Computed values

According to DFT-r2SCAN, Al substituting for Ni at the Σ5 (310)[001] symmetric tilt grain boundary in CsCl-type NiAl (substituting for Ni 1.2 Å from the boundary plane, one antisite atom per 0.78 nm²) (remark: not checked against measurements) has a segregation energy from a substitutional site in bulk NiAl (negative if bound) of -0.93 eV.